{"formula": "trigonal S10 Sn3 Ti2", "sg": "P3̄m1", "xc": "rVV10", "conduction-band effective mass [mₑ]": 0.97}
{"formula": "orthorhombic Au1 K1 Se2 Zn1", "sg": "Cmme", "xc": "HSE06 hybrid DFT", "conduction-band effective mass [mₑ]": 0.33}
{"formula": "rhombohedral Ca1 O6 Sn1 Y2", "sg": "R3", "xc": "DFT (PBEsol)", "conduction-band effective mass [mₑ]": 0.48}
{"formula": "hexagonal B6 N1 P5", "sg": "P6̄2m", "xc": "GFN1-xTB (tight binding)", "conduction-band effective mass [mₑ]": 0.23}